DFT results

Compound & Space group & Case & Method & θ$_D$ from the mean sound velocity [K] \\
\hline
Sc$_4$Fe$_4$Si$_3$Ge & Pm & - & PET-OMat-S (machine-learned potential) & 465.5 \\
TiNbC & P3m1 & 1/1 superlattice & MACE-MPA-0 (machine-learned potential) & 460.5 \\